First-principles data

Calculations on WS3 (tungsten trisulfide) (No. 129) with RPBE (remark: doubtful: it includes the strain energy of another functional's geometry) yield a total-energy difference E − E_P6/mmm of -62.36 meV per atom.